Formula & Space group & Case & Method & Remark & Result \\
\hline
Ni9Si2Sb & P4/mmm & neutral Sb-on-Ni antisite (site 4 of 4), 48-atom cell & HSE06 & - & density of states within about 0.4 eV of the Fermi energy 0.397 states/eV per atom \\
rhombohedral GeTiTe$_3$ & R$\bar{3}$, #148 & isolated sheet, 1 layer & rVV10+SOC & - & density of states within about 0.2 eV of the Fermi energy 0.641 states/eV per atom; largest atomic spin magnetic moment 0.310 Bohr magnetons; highest atom-resolved orbital moment m$_L$ in absolute value 0.016 Bohr magnetons \\
D022 NbPd$_3$ & I4/mmm, #139 & Cd$_\text{Nb}$, 11.1% Cd & r2SCAN & - & density of states within about 0.4 eV of the Fermi energy 0.476 states/eV per atom \\
cubic PdPS & P2$_1$3, #198 & - & HSE06 & - & density of states within about 0.4 eV of the Fermi energy 0.367 states/eV per atom \\
orthorhombic Mg-Zr-Co compound MgZrCo & Cmcm, #63 & neutral Mg$_\text{Co}$, 36-atom cell & LDA & - & density of states within about 0.4 eV of the Fermi energy 0.712 states/eV per atom \\
orthorhombic InGa$_2$P$_2$Sb & Imm2, #44 & (010)-oriented surface, 8.2 Å film & r2SCAN & - & ionization potential (IP) 4.51 eV \\
orthorhombic Ba$_2$Cu$_2$CoO$_2$SeS & Cmmm, #65 & - & PET-OMat-S (machine-learned potential) & doubtful: it relaxed to a cell whose proportions differ from the given one's by over 8% & speed of sound (shear waves, polycrystal) 2.446 km/s; Debye temperature from elastic wave velocities 307.8 K \\
cubic Hf-Zr-Mo-Ir compound HfZrMoIr & F$\bar{4}$3m, #216 & neutral V$_\text{Ir}$, 32-atom cell & PBEsol & - & density of states within about 0.4 eV of the Fermi energy 0.857 states/eV per atom \\
tetragonal Rh-Cu-Al compound RhCu$_2$Al$_3$ & P4/mmm, #123 & (101)-oriented surface, 11.4 Å film & rev-vdW-DF2 & - & density of states within about 0.2 eV of the Fermi energy 0.325 states/eV per atom \\
orthorhombic Ca-Mg-In compound Ca$_3$Mg$_2$In$_3$ & Immm, #71 & - & r2SCAN+D3(BJ)+SOC & doubtful: it includes the strain energy of another functional's geometry & E$_{form}$ -0.41 eV atom⁻¹ \\
monoclinic strontium copper indium selenide SrCuInSe$_3$ & P2$_1$/m, #11 & (010)-oriented surface, 6.1 Å film & PET-MAD-S 1.6+D3(BJ) (machine-learned potential) & - & γ$_{surf}$ 0.79 J m⁻² \\
monoclinic barium lanthanum oxide Ba$_3$LaO$_4$ & C2/m, #12 & (010)-oriented surface, 7.5 Å film & PBEsol & - & WF 2.62 eV \\
monoclinic Mg-Ni-Cu compound MgNi$_2$Cu$_3$ & C2/m, #12 & - & PBEsol & - & a-axis lattice constant 8.833 Å; b 5.094 Å; lattice parameter c 6.927 Å \\
triclinic magnesium rhenium carbide Mg$_7$ReC$_{12}$ & P1, #1 & middle pair & MS1 & doubtful: it includes the strain energy of another functional's geometry & pairwise interaction energy ΔE$_{int}$ (positive = repulsive) -0.802 eV \\
tetragonal cadmium zinc telluride CdZn$_4$Te$_5$ & I$\bar{4}$, #82 & (100)-oriented surface, 19.4 Å film & HSE06 & - & electron affinity χ 3.86 eV \\
trigonal hafnium vanadium sulfide HfVS$_4$ & P$\bar{3}$m1, #164 & Lu$_\text{Hf}$, 1 in 6 & r2SCAN+D3(BJ) & doubtful & substitution energy E$_{sub}$ 0.75 eV \\
orthorhombic potassium gold antimonide K$_2$AuSb & Cmcm, #63 & Ge$_\text{Sb}$, 1 in 8 & GW (G₀W₀@r2SCAN) & - & calculated highest occupied to lowest unoccupied eigenvalue gap 0.812 eV \\
Zr$_3$AlC$_2$ MAX phase & - & N$_\text{C}$, 1 in 16 & PET-MAD-S 1.6 (machine-learned potential) & - & substitution energy E$_{sub}$ -2.04 eV \\
cubic V-Pt-Al compound V$_6$PtAl & Pm$\bar{3}$, #200 & neutral Al$_\text{Pt}$, 32-atom cell & HSE06 & - & density of states within about 0.4 eV of the Fermi energy 0.800 states/eV per atom \\
triclinic TiMo$_2$W$_3$PtAl & P1, #1 & - & HSE06 & - & calculated electronic band gap 0.00 eV \\
trigonal zirconium niobium telluride ZrNbTe$_4$ & P$\bar{3}$m1, #164 & Ta$_\text{Nb}$, 1 in 4 & rVV10 & - & a-axis lattice constant 3.865 Å; lattice parameter c 13.66 Å; avg. dopant–NN distance (6 neighbors) 2.851 Å; relative change in volume per atom 0.252 % \\
Heusler ZrNi$_2$In & - & - & PBEsol & - & density of states within about 0.4 eV of the Fermi energy 0.733 states/eV per atom \\
tetragonal tin molybdenum oxide SnMoO$_4$ & I4$_1$md, #109 & (110)-oriented surface, 4.7 Å film & PBEsol & not the ground state & calculated electronic band gap 2.82 eV \\
trigonal Mg-Rh-In compound MgRh$_3$In$_2$ & P$\bar{3}$m1, #164 & (10$\bar{1}$0)-oriented surface, 3.9 Å film & r2SCAN & - & density of states within about 0.2 eV of the Fermi energy 0.841 states/eV per atom \\
tetragonal MoGeO$_4$ & I4$_1$md, #109 & (110)-oriented surface, 6.8 Å film & HSE06 & doubtful: this k-mesh is coarse for a metal & electron affinity χ 4.56 eV \\
Fr2SnI4 & I4/mmm & (001) surface, 9.6 Å film & HSE06 & - & calculated electronic band gap 1.44 eV \\
rhombohedral La-Sc compound La$_2$Sc$_3$ & R$\bar{3}$m, #166 & Lu$_\text{Sc}$ (next to 3 La and 9 Sc), 1 in 21 & TM & doubtful: it includes the strain energy of another functional's geometry & substitution energy E$_{sub}$ -0.04 eV \\
HfSn2SiO8 & I-4m2 & neutral Hf vacancy, 48-atom cell & LDA & doubtful: the moment doesn't fit the electron count, so bands are partly filled on this k-mesh & total spin moment m$_s$ of the cell 1.811 Bohr magnetons; largest atomic spin magnetic moment 0.320 Bohr magnetons \\
Ba-Mg-Au compound BaMgAu & - & (101) slab, about 12 Å thick (on the ordered crystal's own axes) & HSE06 & - & calculated electronic band gap 0.00 eV \\
orthorhombic potassium lanthanum titanium oxide KLaTi$_2$O$_6$ & Imm2, #44 & P$_\text{O}$ (site 2 of 3), 1 in 24 & BEEF-vdW & - & total spin moment m$_s$ of the cell 1 Bohr magnetons; largest atomic spin magnetic moment 0.357 Bohr magnetons \\
rhombohedral Hf-Pd compound HfPd$_3$ & R$\bar{3}$m, #166 & (0001)-oriented surface, 11.5 Å film & HSE06 & - & density of states within about 0.2 eV of the Fermi energy 0.170 states/eV per atom \\
hafnium tantalum niobium sulfide HfTaNb$_2$S$_8$ & - & N$_\text{S}$ (next to 2 Nb and 1 Ta) in a sheet, 1 in 24 & HSE06 & - & density of states within about 0.4 eV of the Fermi energy 0.198 states/eV per atom \\